Q: What does r²SCAN give for a B_i center in YGe64 (yttrium germanide) in P-43m, no. 215?
A: The relaxation volume of one B interstitial is -5.5 Å³ and the net cell magnetic moment change ΔM for one added B atom is 0.00 μB.

Task: estimate the r²SCAN result for Zr3S in Cmcm.
Answer: theoretical electronic band gap 0.0 eV

Task: estimate the r²SCAN result for the (01-11) face of Rh2GaGe2 (rhodium gallium germanide) in P-3m1, no. 164.
Answer: electron work function 4.6 eV

Task: estimate the r2SCAN+rVV10 result for Ba4SnSb4 (barium tin antimonide) in P42/nmc, no. 137.
Answer: bulk modulus B 33 GPa

Task: estimate the r2SCAN+rVV10 result for the (110) surface of Y2Zr3Si4 in P41212.
Answer: electron work function 3.9 eV

Q: What does r²SCAN give for scheelite-type YVO4?
A: The magnetization M is 0.0 μB per atom.

Task: estimate the r²SCAN result for ScMgCo4B4 (scandium magnesium cobalt boride) in P4/mmm, no. 123.
Answer: volume per atom 10 Å³/atom

Task: estimate the r²SCAN result for lisitsynite (KSi2BO6).
Answer: r2SCAN high-frequency relative permittivity 2.45